DFT results

Cl_O in amorphous In-Ga-Zn-O (In:Ga:Zn = 5:1:6) was studied in DD-PBE0 (remark: a learned potential made the glass; not checked against measurements; some of the neutral vacancies are shallow in r2SCAN, and may ionise in a larger cell), where its standard deviation over sites of the Fermi level, counted upwards from the conduction band minimum, at which the ion takes two electrons and parts into a neutral O vacancy and a distant ion (charge +1) equals 0.36 eV.

F_O in amorphous In-Zn oxide (In:Zn = 1:1) was studied in r²SCAN (remark: a learned potential made the glass; not checked against measurements; the sites that gave a value needn't be typical; some of the neutral vacancies are shallow in r2SCAN, and may ionise in a larger cell), where its standard deviation over sites of the Fermi level, counted upwards from the conduction band minimum, at which the ion takes two electrons and parts into a neutral O vacancy and a distant ion (charge +1) equals 0.20 eV.

Within HSE, F_O in amorphous In-Ga oxide (In:Ga = 3:1) (remark: a learned potential made the glass; not checked against measurements; the sites that gave a value needn't be typical; some of the neutral vacancies are shallow in r2SCAN, and may ionise in a larger cell) is found to have a standard deviation over sites of the Fermi level, counted upwards from the conduction band minimum, at which the ion takes two electrons and parts into a neutral O vacancy and a distant ion (charge +1) of 0.20 eV.

Within HSE06 (relaxed in HSE06), F on O's site in amorphous In-Ga-Zn oxide (In:Ga:Zn = 4:1:1) (remark: a learned potential made the glass; not checked against measurements; the sites that gave a value needn't be typical; some of the neutral vacancies are shallow in r2SCAN, and may ionise in a larger cell) is found to have a standard deviation over sites of the Fermi level, counted upwards from the conduction band minimum, at which the ion takes two electrons and parts into a neutral O vacancy and a distant ion (charge +1) of 0.10 eV.

Within r²SCAN, Cl on O's site in amorphous In-Ga-Zn oxide (In:Ga:Zn = 1:4:1) (remark: a learned potential made the glass; not checked against measurements; the sites that gave a value needn't be typical; some of the neutral vacancies are shallow in r2SCAN, and may ionise in a larger cell) is found to have a standard deviation over sites of the Fermi level, counted upwards from the conduction band minimum, at which the ion takes two electrons and parts into a neutral O vacancy and a distant ion (charge +1) of 0.22 eV.

Cl_O in amorphous In-Ga-Zn-O (In:Ga:Zn = 5:1:3) was studied in r²SCAN (remark: a learned potential made the glass; not checked against measurements; the sites that gave a value needn't be typical; some of the neutral vacancies are shallow in r2SCAN, and may ionise in a larger cell), where its standard deviation over sites of the Fermi level, counted upwards from the conduction band minimum, at which the ion takes two electrons and parts into a neutral O vacancy and a distant ion (charge +1) equals 0.37 eV.